Simulation summary

Formula & Symmetry & Method & Result \\
\hline
La2Cu2I & P-6m2 & r2SCAN+rVV10 & mean La Bader volume 25.7 Å^3; mean Cu Bader volume 20.1 Å^3; mean I Bader volume 43.8 Å^3 \\
Au4 Ba3 In7 & C2/m & r2SCAN meta-GGA & mean Ba Bader volume 26.5 Å^3; mean Au Bader volume 29.5 Å^3; mean In Bader volume 25.2 Å^3 \\
As1 Cu2 O5 & Pnnm & r2SCAN meta-GGA & mean Cu Bader volume 9.2 Å^3; mean As Bader volume 7.8 Å^3; mean O Bader volume 14.1 Å^3 \\
Cu1 In1 Zr2 & I4/mmm & r2SCAN meta-GGA & mean Zr Bader volume 18.9 Å^3; mean Cu Bader volume 16.3 Å^3; mean In Bader volume 23.6 Å^3 \\
Ga1 In1 Sr2 & P4/mmm & r2SCAN meta-GGA & mean Sr Bader volume 21.7 Å^3; mean In Bader volume 43.6 Å^3; mean Ga Bader volume 40.1 Å^3 \\
Na6TlBr8 & Fm-3m & r2SCAN+rVV10 & mean Na Bader volume 9.5 Å^3; mean Tl Bader volume 24.3 Å^3; mean Br Bader volume 41.1 Å^3 \\
Li6 O7 Pu2 & P$\bar{1}$ & r2SCAN+U & mean Li Bader volume 3.3 Å^3; mean Pu Bader volume 16.9 Å^3; mean O Bader volume 18.3 Å^3 \\
Ca1 Hf1 Pd6 & P4/mmm & r2SCAN meta-GGA & mean Ca Bader volume 11.5 Å^3; mean Hf Bader volume 12.3 Å^3; mean Pd Bader volume 18.0 Å^3 \\